Simulation summary

We ran PBE0-D3(BJ)//ωB97X-D3(BJ) on the gas-phase dissociative ionization e⁻ + AlMe(NMe2) → AlMe + NMe2⁺ + 2 e⁻ (remark: not checked against measurements; a ground state's spin is unsure; the ion is taken intact, though it has a lower isomer) and found that its thermochemical threshold energy at 0 K is 11.09 eV. When the gas-phase dissociative ionization e⁻ + ZrF4(NMe3) → ZrF4⁺ + NMe3 + 2 e⁻ is calculated with PBE0-D3(BJ)//ωB97X-D3(BJ) (remark: not checked against measurements), the thermochemical threshold energy at 0 K is 14.73 eV. When the gas-phase dissociative electron attachment e⁻ + SiH3(OEt) → SiH3 + OEt⁻ is calculated with ωB97M-V//ωB97X-D3(BJ) (remark: not checked against measurements), the thermochemical threshold energy at 0 K is 3.13 eV. When the gas-phase dissociative ionization e⁻ + FeCl(CO)2 → Fe(CO)2 + Cl⁺ + 2 e⁻ is calculated with CCSD(T)//ωB97X-D3(BJ) (remark: not checked against measurements; a ground state's spin is unsure; spin-contaminated), the thermochemical threshold energy at 0 K is 16.90 eV. We ran PBE0-D3(BJ)//ωB97X-D3(BJ) on the gas-phase dissociative electron attachment e⁻ + SbMe2(SMe) → SbMe2 + SMe⁻ (remark: not checked against measurements) and found that its thermochemical threshold energy at 0 K is 0.83 eV. When AsF$_3$⁻ formation by electron attachment to gas-phase AsOF$_3$ with loss of a neutral oxygen atom is calculated with r²SCAN-D4//ωB97X-D3(BJ) (remark: not checked against measurements), the thermochemical threshold energy at 0 K is 2.15 eV. We ran ωB97M-V//ωB97X-D3(BJ) on the gas-phase dissociative electron attachment e⁻ + ReO(NH2) → ReO + NH2⁻ (remark: not checked against measurements; a ground state's spin is unsure; lacks the spin-orbit correction) and found that its thermochemical threshold energy at 0 K is 3.54 eV. When the electron-induced cleavage of a free MoH(CO) molecule into neutral MoH, the CO⁺ fragment ion and 2 outgoing electrons is calculated with r²SCAN-D4//ωB97X-D3(BJ) (remark: not checked against measurements), the thermochemical threshold energy at 0 K is 14.87 eV. We ran PBE0-D3(BJ)//ωB97X-D3(BJ) on dissociative ionization of gas-phase Ru(O)H$_2$ by electron impact to give Ru(O)H⁺ + H + 2e⁻ (remark: not checked against measurements; a ground state's spin is unsure) and found that its thermochemical threshold energy at 0 K is 11.83 eV. When dissociative ionization of gaseous SO$_2$F$_2$ into SO$_2$F + F⁺ + 2 e⁻ by electron impact is calculated with ωB97M-V//ωB97X-D3(BJ) (remark: not checked against measurements), the thermochemical threshold energy at 0 K is 21.95 eV. When the gas-phase dissociative ionization e⁻ + GeH → Ge⁺ + H + 2 e⁻ is calculated with CCSD(T)//ωB97X-D3(BJ) (remark: not checked against measurements), the thermochemical threshold energy at 0 K is 10.59 eV. When the gas-phase dissociative electron attachment e⁻ + SiH3(dmae) → SiH3 + dmae⁻ (dmae: 2-dimethylaminoethoxo) is calculated with ωB97M-V//ωB97X-D3(BJ) (remark: not checked against measurements), the thermochemical threshold energy at 0 K is 3.02 eV. When the reaction ZrF$_2$(OH)$_2$(g) + e⁻ → ZrF$_2$(OH)(g) + OH⁻(g) is calculated with PBE0-D3(BJ)//ωB97X-D3(BJ) (remark: not checked against measurements), the thermochemical threshold energy at 0 K is 3.76 eV. When the gas-phase dissociative electron attachment e⁻ + AlMe(OAc) → Al(OAc) + CH3⁻ is calculated with B2GP-PLYP-D3(BJ)//ωB97X-D3(BJ) (remark: not checked against measurements), the thermochemical threshold energy at 0 K is 1.90 eV. We ran B2GP-PLYP-D3(BJ)//ωB97X-D3(BJ) on TiF$_2$⁻ formation by electron attachment to gas-phase TiF$_2$Cl with loss of a neutral chlorine atom (remark: not checked against measurements) and found that its thermochemical threshold energy at 0 K is 3.78 eV. We ran ωB97M-V//ωB97X-D3(BJ) on the gas-phase dissociative electron attachment e⁻ + SbCl2(OEt) → SbCl2⁻ + OEt (remark: not checked against measurements; a ground state's spin is unsure; a structure keeps a stray imaginary mode) and found that its thermochemical threshold energy at 0 K is 1.16 eV. We ran ωB97M-V//ωB97X-D3(BJ) on LaH(OH)⁻ formation by electron attachment to gas-phase LaH$_2$(OH) with loss of a neutral hydrogen atom (remark: not checked against measurements) and found that its thermochemical threshold energy at 0 K is 2.31 eV. When the gas-phase dissociative ionization e⁻ + Si(NH2)(OMe)3 → Si(OMe)3 + NH2⁺ + 2 e⁻ is calculated with ωB97M-V//ωB97X-D3(BJ) (remark: not checked against measurements), the thermochemical threshold energy at 0 K is 16.12 eV. We ran PBE0-D3(BJ)//ωB97X-D3(BJ) on the gas-phase dissociative ionization e⁻ + iPr → CH3CH⁺ (rearranged) + CH3 + 2 e⁻ (parent molecule: isopropyl radical) (remark: not checked against measurements) and found that its thermochemical threshold energy at 0 K is 11.56 eV. We ran CCSD(T)//ωB97X-D3(BJ) on dissociative attachment (e + CdH → Cd + H⁻, gas phase) (remark: not checked against measurements) and found that its thermochemical threshold energy at 0 K is -0.06 eV. We ran B2GP-PLYP-D3(BJ)//ωB97X-D3(BJ) on the gas-phase dissociative ionization e⁻ + ZnMe(OiPr) → ZnMe⁺ + OiPr + 2 e⁻ (remark: not checked against measurements) and found that its thermochemical threshold energy at 0 K is 11.10 eV. When gas-phase dissociative attachment (e + AlCl3(NH3) → Cl + AlCl2(NH3)⁻, anion made up of weakly associated fragments) is calculated with PBE0-D3(BJ)//ωB97X-D3(BJ) (remark: not checked against measurements), the thermochemical threshold energy at 0 K is 3.93 eV. When the gas-phase dissociative ionization e⁻ + GaMe(AsH3) → Ga(AsH3)⁺ + CH3 + 2 e⁻ is calculated with B2GP-PLYP-D3(BJ)//ωB97X-D3(BJ) (remark: not checked against measurements), the thermochemical threshold energy at 0 K is 7.91 eV. When the gas-phase dissociative ionization e⁻ + TaCl4(NMe2) → TaCl4⁺ + NMe2 + 2 e⁻ is calculated with PBE0-D3(BJ)//ωB97X-D3(BJ) (remark: not checked against measurements), the thermochemical threshold energy at 0 K is 10.29 eV. When dissociative ionization of gaseous MoCl$_4$Br into MoCl$_3$Br + Cl⁺ + 2 e⁻ by electron impact is calculated with PBE0-D3(BJ)//ωB97X-D3(BJ) (remark: not checked against measurements), the thermochemical threshold energy at 0 K is 14.84 eV. We ran B2GP-PLYP-D3(BJ)//ωB97X-D3(BJ) on the gas-phase dissociative electron attachment e⁻ + TiCpBr3 → TiCpBr2 + Br⁻ (remark: not checked against measurements) and found that its thermochemical threshold energy at 0 K is 0.08 eV. When dissociative ionization of gas-phase IrH(PF$_3$) by electron impact to give Ir(PF$_3$)⁺ + H + 2e⁻ is calculated with B2GP-PLYP-D3(BJ)//ωB97X-D3(BJ) (remark: not checked against measurements; includes a large, rough spin-orbit shift), the thermochemical threshold energy at 0 K is 11.15 eV. We ran B2GP-PLYP-D3(BJ)//ωB97X-D3(BJ) on the gas-phase dissociative electron attachment e⁻ + Mo(NtBu)(NH2)2 → Mo(NtBu)(NH2) + NH2⁻ (remark: not checked against measurements; a ground state's spin is unsure) and found that its thermochemical threshold energy at 0 K is 2.99 eV. When the gas-phase dissociative ionization e⁻ + GaMe(NCO) → GaMe + NCO⁺ + 2 e⁻ is calculated with ωB97M-V//ωB97X-D3(BJ) (remark: not checked against measurements), the thermochemical threshold energy at 0 K is 14.47 eV. When the gas-phase dissociative electron attachment e⁻ + Ir(allyl)(CO)2 → Ir(CO)2 + allyl⁻ is calculated with B2GP-PLYP-D3(BJ)//ωB97X-D3(BJ) (remark: not checked against measurements), the thermochemical threshold energy at 0 K is 3.20 eV. We ran PBE0-D3(BJ)//ωB97X-D3(BJ) on dissociative ionization of gas-phase SeH(SH) by electron impact to give Se(SH)⁺ + H + 2e⁻ (remark: not checked against measurements; a ground state's spin is unsure) and found that its thermochemical threshold energy at 0 K is 11.80 eV. When the gas-phase dissociative electron attachment e⁻ + InMe2(NEtMe) → InMe2 + NEtMe⁻ is calculated with PBE0-D3(BJ)//ωB97X-D3(BJ) (remark: not checked against measurements), the thermochemical threshold energy at 0 K is 2.02 eV.